Simulation summary

compound, symmetry, case, method, remark, result, measured
InGa₂P₃, I4̄m2, +3% biaxial strain in the (001) plane, PBEsol on HSE06 bands + spin-orbit coupling, -, directionally averaged electron mobility at 300 K 2050 cm2/V·s; electron mobility at 300 K averaged over directions in the strained plane 2246 cm2/V·s; mobility of electrons along the normal to the strained plane at T = 300 K 1659 cm2/V·s; direction-averaged hole drift mobility at 300 K 302.1 cm2/V·s; average hole drift mobility in the plane of strain at 300 K 237.4 cm2/V·s; hole mobility perpendicular to the strained plane at 300 K 431.3 cm2/V·s, -
SrSn₂Te₃, P3̄m1, -, MACE-MPA-0 (machine-learned potential), -, isotropic shear modulus μ (Hill approximation) 19.57 GPa; E_VRH 49.66 GPa; second-order elastic constant C11 61.50 GPa; second-order elastic constant C12 19.17 GPa; second-order elastic constant C13 27.00 GPa; second-order elastic constant C33 52.89 GPa, -
IrRu3, Pm-3m, -, DFT (PBEsol), -, formation energy per atom 0.0 eV/atom, -
MgScPtAu, F4̄3m, -, r²SCAN+rVV10, -, formation energy per atom -0.9 eV/atom, -
Zr₆WPt, I4/mmm, -, DFT (PBEsol), -, minimum optical phonon frequency ω_min at the Γ point (imaginary modes negative) 98.47 cm⁻¹, -
VRhIn, P4/nmm, -, r2SCAN meta-GGA, -, lattice constant a 2.988 Å; lattice parameter c 11.03 Å; density ρ 9.057 g cm⁻³; mean nearest-neighbour distance 2.659 Å; avg. distance from In to its 14 NNs 3.203 Å, -
Au₃InSnBi, R3, -, r²SCAN+SOC, doubtful: it includes the strain energy of another functional's geometry, formation energy per atom 0.0 eV/atom, -
BaSrY2Se6, Cm, -, optB88-vdW, doubtful: it includes the strain energy of another functional's geometry, formation energy per atom -1.9 eV/atom, -
Mo₂Ga, I4/mmm, -, HSE06 hybrid DFT, -, electronic density of states near the Fermi level (within about 0.2 eV) 0.626 states/eV per atom; average electron speed at the Fermi level 4.704 10⁵ m/s, -
tetragonal rutile tin dioxide, -, +2.4% shear strain between [001] and [110], HSE06 hybrid DFT, without LO-TO splitting, top zone-centre optical mode 776 cm⁻¹, "unstrained SnO2 (rutile, P42/mnm): highest zone-centre phonon = 782 cm⁻¹ (single crystal, B2g, Raman active)"
Pb₃SSe₂, C2/c, -, DFT (PBEsol), -, minimum optical phonon frequency ω_min at the Γ point (imaginary modes negative) 34.92 cm⁻¹, -
CdHg₂S₂Se, R3m, -, BEEF-vdW, -, isotropic shear modulus μ (Hill approximation) 12.97 GPa; E_VRH 35.36 GPa; second-order elastic constant C11 62.16 GPa; second-order elastic constant C12 36.48 GPa; second-order elastic constant C13 29.67 GPa; second-order elastic constant C33 71.44 GPa, -
CuPd₂In₃, P3̄m1, -, HSE06 hybrid DFT, -, formation energy per atom -0.5 eV/atom, -
ordered Sn₀.₅Si₀.₅O₂, Cmmm, at 15 GPa, r2SCAN meta-GGA, -, volume per atom 9 Å³/atom, -
Cd₂SnGeN₄, I4̄, on the lattice of Zn2SnGeN4, DFT (PBEsol), doubtful, total (electronic + ionic) dielectric constant 11, -
Ca2In3GaTe8, Pm, -, r2SCAN meta-GGA, -, formation energy per atom -0.8 eV/atom, -